{"compound": "trigonal HfSiC2", "space_group": "P3m1", "method": "GGA-PBE", "hole mass (harmonic mean over directions) [m_e]": 0.500}
{"compound": "2H-SiC", "space_group": "P63mc", "system": "+3.38% shear strain between [0001] and [1-100]", "method": "GW (G0W0 from PBE)", "theoretical smallest direct gap [eV]": 4.991, "experiment": "unstrained SiC (3C, F-43m): smallest direct gap = 6.0 eV (298 K)"}
{"compound": "RuRhCo2", "space_group": "Cmmm", "system": "-0.8% biaxial strain in the (001) plane", "method": "RPBE", "net magnetic moment [μB/atom]": 0.51}
{"compound": "hexagonal NbAuNa2O4", "space_group": "P-6m2", "method": "GGA-PBE", "density of states within about 0.2 eV of the Fermi level [states/eV per atom]": 0.161}